Simulation summary

m-hafnium oxide, S_O, charge -1, spin 1/2, on the O site with 3 Hf at a mean 2.08 Å, about C1 symmetry by HSE06 hybrid DFT -> total spin population on the Hf atoms 0.67 electrons, total spin population on the O atoms 0.32 electrons, total spin population on the S atoms 0.01 electrons